Crystal  Space group  System  Method  Remark  Work function [eV]  measured
monoclinic ordered ZrS0.5SeTe0.5  #8  two-dimensional crystal, 1L  rev-vdW-DF2  doubtful  5.18  -
monoclinic ordered InP0.6As0.4  #5  (1 0 0) surface, 4.7 Å thick film  GGA-PBEsol  -  4.29  -
rhombohedral gallium(III) antimonide  #166  (0001) surface, 14.2 Å thick film  r²SCAN  -  5.01  GaSb (zincblende, F-43m): work function = 4.76 eV
tetragonal ordered Hf0.5Zr2.5In2  #123  (1 1 0) surface, 6.6 Å thick film  GGA-PBEsol  -  3.92  -